{"formula": "(SF3)(BF4)", "sg": "I23", "xc": "HSE06+D3", "heat of formation [eV per atom]": -2.29, "experiment": "(SF3)(BF4) (phase not stated): formation enthalpy = -2025 kJ/mol (298 K)"}
{"formula": "MgHgO2", "sg": "R-3m", "xc": "r2SCAN+rVV10", "dn_avg/dP [10⁻³ per GPa]": 8.15, "maximum acousto-optical figure of merit n⁶p²/(ρv³) for longitudinal sound waves [10⁻¹⁵ s³/kg]": 15.97, "maximum Brillouin figure of merit n⁷p²/(ρv) [10⁻⁹ m² s/kg]": 181.7}
{"formula": "SiO2", "sg": "C2/c", "xc": "PBE0", "net spin moment [μB/atom]": 0.00}
{"formula": "AgGa3", "sg": "Pmm2, No. 25", "case": "spin-orbit: if heavy", "xc": "anisotropic Eliashberg theory in r2SCAN", "anisotropic Eliashberg Tc (r2SCAN, with any spin-orbit correction) [K]": 4.4}
{"formula": "ordered Hf0.5Ti0.5B2 (10-12)", "sg": "P6/mmm, No. 191", "xc": "r²SCAN", "WF [eV]": 4.36}
{"formula": "Zr5Ge3 (0001)", "sg": "P63/mcm, No. 193", "xc": "r²SCAN", "WF [eV]": 3.26}
{"formula": "LaThGe2MoN7 (311)", "sg": "Cmm2, No. 35", "xc": "r²SCAN", "remark": "may be polar", "surface energy γ [J/m^2]": 1.41}
{"formula": "TiCoB", "sg": "Cmcm, No. 63", "xc": "r²SCAN", "direction-averaged CLTE at 300 K (full QHA with r2SCAN) [10⁻⁶/K]": 6.9, "proportion of the positive part of the thermal expansion coefficient α at 300 K cancelled by phonons with Grüneisen parameter γ < 0, from the r2SCAN functional [%]": 0.00}
{"formula": "Ti4NbO5", "sg": "P4/mmm, No. 123", "xc": "r²SCAN", "largest local moment [μB]": 0.25, "μ_0M_s [T]": 0.00, "absolute spin polarisation at the Fermi level [%]": 0.00, "E(lowest non-FM order) − E(FM) [meV per magnetic atom]": -4.4}
{"formula": "NbSn", "sg": "P6/mmm, No. 191", "xc": "r²SCAN", "volumetric mass density [g/cm3]": 7.52, "energy above the convex hull of competing phases [meV/atom]": 60, "cohesive energy Ec [eV per atom]": 4.92, "density of states at the Fermi energy [per eV per atom]": 0.59}
{"formula": "Pd5P8S2", "sg": "P21/c, No. 14", "case": "temperature: 300", "xc": "Boltzmann equation in r2SCAN+rVV10", "orientation-averaged phonon thermal conductivity at 300 K from r²SCAN Boltzmann transport calculations [W/mK]": 21.38, "lowest directional κL at 300 K (r2SCAN, phonon BTE) [W/mK]": 4.17, "κL,max/κL,min at 300 K (r2SCAN, BTE)": 7.58, "mean fractional phonon linewidth at T = 300 K from r²SCAN Boltzmann transport calculations [%]": 0.42, "proportion of κL due to wave-like phonon tunnelling at 300 K (Boltzmann equation, r2SCAN) [%]": 0.71}
{"formula": "Y6OsTe2", "sg": "P-62m, No. 189", "xc": "r2SCAN+rVV10", "heat of formation [eV per atom]": -0.81}
{"formula": "YTa2NbO6", "sg": "Ama2, No. 40", "xc": "r²SCAN", "computed band gap [eV]": 1.61}
{"formula": "LiYMg8", "sg": "P3m1, No. 156", "xc": "r²SCAN", "bulk modulus B0 [GPa]": 34}
{"formula": "Co3P", "sg": "Cmcm", "case": "(151) surface", "xc": "r²SCAN", "WF [eV]": 4.62}
{"formula": "Ni2Pt3", "sg": "C2/m, No. 12", "case": "element: Ni", "xc": "r2SCAN, with a core hole", "mean EB(Ni 2p3/2) with the core hole included [eV]": 851.77, "ΔEB of Ni 2p3/2 (max − min over sites) [eV]": 0.00}